Simulation summary

1. TiAlN2 in I4_1/amd, Cd interstitial defect, atomically ordered alloy: DFT (r2SCAN) (remark: not checked against measurements; a lower, disordered structure isn't counted; it pushes an atom of Ti off its site) solution energy of Cd relative to bulk Cd 12.50 eV
2. molybdenum disilicide in I4/mmm, Ga dopant on a Si site: DFT (r2SCAN) (remark: not checked against measurements; may not be converged with the cell's size) defect formation energy of dissolved Ga, chemical potentials fixed by bulk Ga and bulk Si 0.46 eV
3. tungsten in Im-3m, Os at a substitutional site: RPBE on r2SCAN geometries (remark: not checked against measurements) solution energy of Os relative to bulk Os 0.75 eV
4. nickel monosilicide in Pnma, Cr dopant on a Si site: PBEsol on r2SCAN geometries (remark: not checked against measurements) defect formation energy of dissolved Cr, chemical potentials fixed by bulk Cr and bulk Si 2.39 eV
5. Pd2Si in P-62m, Al on Si's site, the lowest of the inequivalent sites: PBEsol on r2SCAN geometries (remark: not checked against measurements) defect formation energy of dissolved Al, chemical potentials fixed by bulk Al and bulk Si -0.22 eV
6. interstitially incorporated La in amorphous W50Si20N30, atom relaxed after insertion at the largest voids, unweighted mean over sites: PBEsol on r2SCAN geometries (remark: not checked against measurements; a learned potential made the glass) solution energy relative to bulk La -1.56 eV
7. interstitially incorporated Zr in amorphous Si3N4, net charge +2, Fermi energy at midgap, cell average over ground-state sites: DFT (r2SCAN) (remark: not checked against measurements; a learned potential made the glass; the guest binds to a flaw of the glass in some cells) solution energy relative to bulk Zr 0.31 eV, solution energy referenced to the isolated Zr atom -5.36 eV
8. NbSi2 in P6222, Zn on Si's site: RPBE on r2SCAN geometries (remark: not checked against measurements) defect formation energy of dissolved Zn, chemical potentials fixed by bulk Zn and bulk Si 0.87 eV
9. cobalt monosilicide in P2_13, V_Si–Cl complex, Cl with 7 Co and 3 Si neighbors, including Si vacancy formation, chemical potentials from gaseous Cl2 for Cl and the pure element for Si: DFT (r2SCAN) (remark: not checked against measurements) solution energy E_sol excluding zero-point energy 4.73 eV, ZPE-corrected solution energy 4.77 eV
10. hafnium diboride in P6/mmm, Mn interstitial defect: RPBE on r2SCAN geometries (remark: not checked against measurements; may not be converged with the cell's size; it pushes an atom of B off its site) solution energy of Mn relative to bulk Mn 8.12 eV
11. tantalum carbide in Fm-3m, Br interstitial defect, ground-state configuration, Br kicks out C and occupies its site, 6 C + 6 Ta neighbours, host C off lattice sites, Br supplied by HBr with H2 evolved: r2SCAN+rVV10 on rescaled r2SCAN geometries (remark: not checked against measurements; the small cell strains the interstitial, raising its energy) solution energy E_sol excluding zero-point energy 10.86 eV, ZPE-corrected solution energy (ZPE from r2SCAN) 10.88 eV
12. tungsten mononitride in Pm-3m, Os dopant on a N site: PBEsol on r2SCAN geometries (remark: not checked against measurements) Os impurity formation energy, referenced to bulk Os and N2 3.41 eV
13. titanium trialuminide in I4/mmm, S interstitial defect, most favorable position, S surrounded by 2 Ti and 4 Al atoms, supplied by H2S decomposition with H2 evolution: RPBE on rescaled r2SCAN geometries (remark: not checked against measurements) solution energy E_sol excluding zero-point energy 2.29 eV, ZPE-corrected solution energy (ZPE from r2SCAN) 2.23 eV
14. ditungsten nitride in I4_1/amd, Fe dopant on a W site: RPBE on r2SCAN geometries (remark: not checked against measurements; the host's order may not be its lowest) defect formation energy of dissolved Fe, chemical potentials fixed by bulk Fe and bulk W -0.41 eV
15. PtAl2 in Fm-3m, Nb on Pt's site: RPBE on r2SCAN geometries (remark: not checked against measurements) defect formation energy of dissolved Nb, chemical potentials fixed by bulk Nb and bulk Pt 4.51 eV
16. dititanium nitride in P4_2/mnm, V_N–He complex, He coordinated by 4 Ti, vacancy formation energy included, He referenced to He gas and removed N to elemental N: DFT (r2SCAN) (remark: not checked against measurements) solution energy E_sol excluding zero-point energy 7.24 eV, ZPE-corrected solution energy 7.32 eV
17. tantalum hemicarbide in P-3m1, La dopant on a Ta site: RPBE on r2SCAN geometries (remark: not checked against measurements) defect formation energy of dissolved La, chemical potentials fixed by bulk La and bulk Ta 4.54 eV
18. an extra Ni atom in amorphous SiO2 of ordinary density, built by bond switching, charge +2, Fermi level at mid-gap, mean over cells' lowest sites: DD-PBE0 on r2SCAN geometries (remark: not checked against measurements; the glass is a bond-switching model) solution energy referenced to the isolated Ni atom -1.50 eV
19. iridium oxide in P4_2/mnm, Zn dopant on an O site, rich limits from the elemental reference phases or the onset of spontaneous vacancy formation, neglecting secondary compound phases: optB86b-vdW on r2SCAN geometries (remark: not checked against measurements) solution energy of Zn under Ir-rich conditions, relative to bulk Zn 3.01 eV, solution energy of Zn under O-rich conditions, relative to bulk Zn 4.43 eV
20. an extra Ag atom in phosphosilicate glass with one P to eight Si, charge 0, mean over cells' lowest sites: r2SCAN+rVV10 on r2SCAN geometries (remark: not checked against measurements; the glass is a bond-switching model) solution energy relative to bulk Ag 2.60 eV, solution energy referenced to the isolated Ag atom -0.57 eV
21. interstitially incorporated Rh in amorphous GeS2, net charge -1, Fermi energy at midgap, cell average over ground-state sites: DFT (r2SCAN) (remark: not checked against measurements; a learned potential made the glass; the guest binds to a flaw of the glass in some cells) solution energy relative to bulk Rh -0.36 eV, solution energy referenced to the isolated Rh atom -5.77 eV
22. interstitially incorporated Ni in amorphous Zr2Al2O7, net charge +3, Fermi energy at midgap, cell average over ground-state sites: PBEsol on r2SCAN geometries (remark: not checked against measurements; a learned potential made the glass) solution energy relative to bulk Ni 2.80 eV, solution energy referenced to the isolated Ni atom -2.66 eV
23. Mo3Al in Pm-3n, Ga dopant on a Mo site: optB86b-vdW on r2SCAN geometries (remark: not checked against measurements) defect formation energy of dissolved Ga, chemical potentials fixed by bulk Ga and bulk Mo 1.32 eV
24. interstitially incorporated Ru in amorphous Sc2O3, net charge -1, Fermi energy at midgap, cell average over ground-state sites: DFT (r2SCAN) (remark: not checked against measurements; a learned potential made the glass) solution energy relative to bulk Ru 4.66 eV, solution energy referenced to the isolated Ru atom -1.62 eV